First-principles data

We ran r²SCAN+rVV10 on initially bare Ru(10-10), after adsorbing 2.2 H per nm² (0.92 nm² cell) (remark: its electronic state is in doubt; r2SCAN+rVV10's magnetism here may be an artefact) and found that its Q_Bader (mean) of added H bound to 2 Ru is -0.27 e and its d(H-Ru), mean for added H bonded to 2 Ru is 1.807 Å.
We ran r²SCAN with semicore states on an O atom (bonded to 1 In and 2 Ga at 1.88 to 2.07 Å) in a-InGaO (In:Ga = 1:5) (quenched, defect-free, sample ID 5) (remark: such values missed their lab check; a learned potential made the glass) and found that its ¹⁷O NMR quadrupolar coupling parameter C_Q is 5.32 MHz.
When GaN in the NaCl (B1) structure containing 12.5% beryllium and 12.5% titanium on the metal sites (fully relaxed, single Ga₃₆Be₆Ti₆N₄₈ SQS) is calculated with LDA (remark: the same calculation in HSE06 missed its lab check), the calculated band gap Eg (counting any defect levels) is 1.5 eV.
When NH2 adsorbed on Al/Cu-terminated θ-CuAl2(101) is calculated with r²SCAN+rVV10//rev-vdW-DF2 (remark: the same calculation in rev-vdW-DF2 missed its lab check), the ΔE_form (ref. NH₃(g) and H₂(g)) is -1.13 eV.
We ran HSE06 ΔSCF on r²SCAN+rVV10 geometries on a Sb atom (in C6H18SbSi2Sn; bonded to 2 Si and Sn) of the adsorbed product of the step O-SnCl* + Sb(SiMe3)3 → O-Sn(Sb(SiMe3)2)* + SiMe3Cl (earlier: SnCl2 binds at O-H and loses Cl as HCl) on α-cristobalite SiO₂(101) slab with single (Q3) silanols at a coverage of 4.9 nm⁻² (surface concentration Γ = 0.61 nm⁻²) (remark: not checked against measurements; the product may have lower forms) and found that its core-level Sb 3d5/2 binding-energy shift (relative to Sb bonded to 3 Si in gaseous Sb(SiMe3)3) is -0.35 eV.
When the second TS in the H₃O⁺-mediated acidic hydrolysis of the Si-N linkage of SiF₃-NHSi(CH₃)₃, a SiCN cluster, in water (3 further explicit waters, etchant at 1 mol/L, associative path; at this point: H transfer) is calculated with ωB97M-V/SMD//B3LYP-D4, the Wiberg bond order between the central Si and the leaving N is 0.69, the partial charge on the central Si from IAO population analysis is 2.01 e and the IAO-derived partial atomic charge on the N being displaced is -1.08 e.
We ran r2SCAN on a Si dangling bond (backed by three Si, a centre of the Pb family) near the interface of HfO2/SiO2 on Si(110) (0.8 Å into the Si from interface 4, the lower (110) face of Si against SiO2, total charge 0, reaction: Si• + H2 → Si-H + H) (remark: one path at one site in one model; the released atom ends up bonded, not free; the same calculation in HSE06 missed its lab check) and found that its forward reaction barrier is 0.55 eV, its reverse barrier is 0.57 eV and its energy of reaction (final minus initial state) is -0.03 eV.
When an O atom (bonded to 1 H at 1.00 Å and 2 Ge at 1.81 to 2.06 Å; bonded to the added H; 1.9 Å into the amorphous GeO2 from the interface) at interstitial H (charge -1; 1.0 Å into the amorphous GeO2 from the interface) in a stack of GeO₂-covered Ge(001) is calculated with r²SCAN ΔSCF on HSE06 geometries (remark: atoms' shifts narrowly missed their lab check; one small model of the interface; includes a wider rearrangement of the stack; atoms move off their sites; the H stays a proton, with its electrons on the stack's own atoms), the O 1s XPS peak shift toward higher binding energy from the average position inside the amorphous GeO₂ before the defect is introduced is -0.12 eV.
When a C atom (bonded to H and 2 C, and to Ir of the surface; one of 4 alike) of intact adsorbed benzotriazole on pristine iridium (111) substrate (surface concentration Γ = 0.98 nm⁻²) is calculated with r²SCAN ΔSCF on r²SCAN+rVV10 geometries (remark: not checked against measurements), the core-level C 1s binding-energy shift (relative to C bonded to H and 2 C in gaseous benzotriazole, a mean over 4 such atoms, after adding the adsorbate-free surface's work function) is -0.67 eV, the initial-state part of the C 1s shift (relative to C bonded to H and 2 C in gaseous benzotriazole, a mean over 4 such atoms, after adding the adsorbate-free surface's work function) is 1.99 eV and the final-state (screening) part of the C 1s shift (relative to C bonded to H and 2 C in gaseous benzotriazole, a mean over 4 such atoms, after adding the adsorbate-free surface's work function) is -2.66 eV.
When a metal with a share of the trapped electrons at an O vacancy holding one H (charge -1; with two electrons trapped on metals) in amorphous mixed oxide of indium, gallium and zinc in the atomic proportions 1:4:1 is calculated with HSE06 ΔSCF on r²SCAN geometries (remark: not checked against measurements; a learned potential made the glass; without the cell's charged background, about 0.2 eV higher per unit of positive charge; some sites may ionize in a larger cell; some sites include a lasting rearrangement of the glass; most sites are probably less stable than at charge +1), the ΔEB(Ga 2p) relative to the Ga average in the defect-free film (mean of 31 sites where the atom is Ga) is -0.64 eV, the Ga 2p binding energy minus its mean value in the defect-free film (minimum over 31 Ga sites) is -1.47 eV, the Ga 2p core-level binding energy shift relative to the Ga average in the defect-free film (maximum over 31 sites where the atom is Ga) is 0.20 eV, the average Ga 2p binding energy shift of the 23 Ga atoms coordinated by 3 O, with respect to the Ga average in the defect-free film is -0.64 eV, the average Ga 2p binding energy shift of the 4 Ga atoms coordinated by 4 O, with respect to the Ga average in the defect-free film is -0.59 eV and the ΔEB(In 3d) relative to the In average in the defect-free film (mean of 11 sites where the atom is In) is -0.66 eV.
When the (Hᵢ + Al_{Si}) complex in beta-Si₃N₄ in P6₃/m, no. 176 (total spin moment of 0 μB in the 0 charge state and 1 μB in the -1 charge state, with a metastable structure in the 0 charge state) is calculated with HISS (remark: a lower electronic state was found; one charge is never the lowest (negative U); from an extrapolated curve; such values missed their lab check), the energy released on relaxing charge state -1 from the equilibrium geometry of charge state 0 to its own is 2.69 eV.
We ran r²SCAN+rVV10 on O2 adsorbed on bare α-Al2O3(1-102) (coverage 0.82 per nm², intact) and found that its Bader charge on the adsorbate (net, positive for electron loss) is -0.03 e, its ΔE_vac on adsorption is -0.19 eV and its absolute Hirshfeld spin moment of the adsorbate is 1.94 μB.
We ran r²SCAN+rVV10 on the reaction N-H* + N-Ga(NH2)2* → (N)2Ga(NH2)* + NH3 (condensation; following N-H* + GaMe3 → N-GaMe2* + CH4 and then N-GaMe2* + NH3 → N-GaMe(NH2)* + CH4 and then N-GaMe(NH2)* + NH3 → N-Ga(NH2)2* + CH4; the grafted Ga is bonded to one N and one NH2 of the surface) on AlN(10-10), with one NH2 on each top Al and one H on each top N (0.93 nm² cell) (remark: not checked against measurements) and found that its reaction energy to the separated products is 1.98 eV, its best-site reaction energy, products separated is 1.60 eV, its reaction energy with products still adsorbed is 0.45 eV and its energy needed to release the adsorbed product into the gas phase is 1.53 eV.
We ran HSE06 on r²SCAN geometries on an O atom (bonded to 3 In and 1 Ga; 3.32 Å from the defect) at interstitial H (charge -1; as H on metal; nearest metals Ga at 1.7 Å, In at 2.0 Å, Ga at 2.6 Å, In at 3.6 Å and Ga at 3.7 Å) in amorphous In-Ga oxide (In:Ga = 3:1) (remark: such values missed their lab check; a learned potential made the glass; usually not the lowest form at this charge) and found that its ¹⁷O NMR quadrupolar coupling parameter C_Q is -2.88 MHz.
When a short-circuited TiN(111)/Hf₀.₅Zr₀.₅O₂(001)/TiN(111) capacitor with a polar Pca2_1 film and Ti-terminated electrodes (8 cation planes thick, ordered alloy, rock-salt TiN strained to fit the film, abrupt single-domain model, polarization counted from cubic fluorite, with Hf in place of all the outermost cations at its top interface, polarized away from the top interface) is calculated with PBEsol on r²SCAN+rVV10 geometries (remark: not checked against measurements; the film became distorted at an interface; the reference film became distorted at an interface), the ΔΦBn (top interface, vs. stoichiometric interface) is -0.09 eV.
We ran DD-r²SCAN on the (As_{Si} + As_{Si}) complex in diamond cubic Si (spin magnetic moments of 0 and 1 μB in charge states +2 and +1, respectively) (remark: the pair isn't bound at some charges; such barriers missed their lab check, and real ones can be far lower) and found that its ΔEb for e⁻ capture (Marcus), initial charge state +2 is 0.28 eV, its classical barrier for hole capture at charge state +1 (configuration-coordinate diagram) is 0.06 eV and its Marcus-theory energy barrier to hole capture, initial charge +1 is 0.08 eV.
We ran r2SCAN on a pair made of a vanadium dopant on a Si site and a Ge dopant on a Si site in 4H-SiC in P6₃mc, no. 186 (4H polytype, charge state +1, first Si site: 4 C neighbours at 1.89–1.90 Å, second Si site: 4 C neighbours at 1.88–1.89 Å) (remark: such values missed their lab check) and found that its initial-state C 1s core-level shift ΔEB with respect to the perfect crystal for the atom at 1.2 Å from the defect centre is 0.87 eV, its initial-state ΔEB(C 1s) w.r.t. perfect crystal (avg. of 2 atoms at r = 2.5 Å from defect center, lower-valued of 2 site types at this r) is 0.51 eV, its carbon 1s initial-state chemical shift in binding energy, referenced to the perfect lattice and averaged over the 2 atoms in the higher-valued of 2 distinct sets lying 2.5 Å from the centre of the defect is 0.68 eV, its initial-state Si 2p core-level shift ΔEB with respect to the perfect crystal for the atom at 2.7 Å from the defect centre is 0.44 eV, its initial-state C 1s core-level shift ΔEB with respect to the perfect crystal for the atom at 3.3 Å from the defect centre is 0.67 eV and its initial-state C 1s core-level shift ΔEB with respect to the perfect crystal for the atom at 3.4 Å from the defect centre is 0.53 eV.
When Cu on B's site in BN in F-43m (charge -1, spin 1/2, about Cs symmetry, nucleus: N with 3 B at 1.49 to 1.51 Å and 1 Cu at 1.81 Å, 1.81 Å from the atom with the most spin) is calculated with PBEsol on HSE06 geometries, the ¹⁴N Fermi contact hyperfine constant is 4.60 MHz, the dipolar hyperfine coupling T of ¹⁴N (A∥ = A_iso + 2T) is 6.20 MHz, the ¹⁴N nuclear quadrupole coupling constant is -1.38 MHz and the net unpaired spin inside the atomic Voronoi polyhedron is 0.102 electrons.
We ran RPBE on diffusion of oxygen along the Σ5 (310)[001] symmetrical tilt grain boundary in body-centered cubic tungsten (remark: the same calculation in r2SCAN missed its lab check) and found that its activation energy for migration of interstitial O along [001] is 0.79 eV and its activation energy for migration of interstitial O along [13̄0] is 1.31 eV.
When an α-In₂Se₃-structured AlGaSe₂Te monolayer ordered Se-Al-Te-Ga-Se from its bottom face (reversed polarity (4-fold metal at top), cell clamped to the polar one (4-fold metal at bottom)) is calculated with r2SCAN (remark: not checked against measurements; the polar form is unstable), the calculated band gap Eg is 0.4 eV.
We ran PBEsol on HSE06 geometries on the Sc_{Ge} defect in rutile GeO₂ (charge 0, spin 1/2, about Cs symmetry, nucleus: Ge with 6 O at 1.83 to 1.97 Å, 1.97 Å from the atom with the most spin) and found that its ⁷³Ge quadrupolar coupling constant is 12.3 MHz and its net unpaired spin inside the atomic Voronoi polyhedron is -0.005 electrons.
When wurtzite AlN co-doped with Ca (16.7% of cation sites) and Hf (16.7% of cation sites) (biaxially strained (-1%) (0001) film, single Al₃₂Ca₈Hf₈N₄₈ SQS, coherent polarization reversal through the layered hexagonal phase) is calculated with HSE06 on r²SCAN+rVV10 geometries, the calculated band gap Eg (at the transition state) is 2.0 eV.
We ran HSE06 on Na on Cu's site next to Zn on Cu's site in Cu2O in Pn-3m (in its lowest form at each charge) (remark: the supercell may bias an open shell's anisotropy; its two charges lie on unlike sites or axes; not checked against measurements) and found that its (+1/0) charge transition level above the VBM at +1.5% hydrostatic volume change is 1.453 eV, its charge transition level ε(+1/0) relative to the VBM at -2% biaxial strain in the (001) plane, most favorable defect orientation is 1.377 eV, its charge transition level ε(+1/0) relative to the VBM at +2% biaxial strain in the (001) plane, most favorable defect orientation is 1.339 eV, its (+1/0) charge transition level above the VBM at -1% strain under uniaxial stress along [110], most favorable defect orientation is 1.435 eV and its (+1/0) charge transition level above the VBM at +1% strain under uniaxial stress along [110], most favorable defect orientation is 1.438 eV.
We ran LAK with a full core hole on r²SCAN geometries on an O atom (neighbours Ga at 1.92 Å (which has 5 O), Zn at 1.98 Å (5 O), Zn at 1.98 Å (4 O), Ga at 2.14 Å (4 O); 2.7 Å from the defect) at an O vacancy (charge 0; the missing O was bonded to 1 In, 1 Ga and 2 Zn; nearest metals Ga at 1.7 Å, In at 1.9 Å, Zn at 2.0 Å, Zn at 2.6 Å and Ga at 2.8 Å) in amorphous In-Ga-Zn oxide (In:Ga:Zn = 2:1:3) (remark: such values missed their lab check; a learned potential made the glass; it may ionize in a larger cell) and found that its E_onset(with defect) − E_onset(without defect) for the same atom's O K-edge absorption is -0.01 eV and its O K-edge NEXAFS centroid shift referenced to the same atom without the defect is 0.13 eV.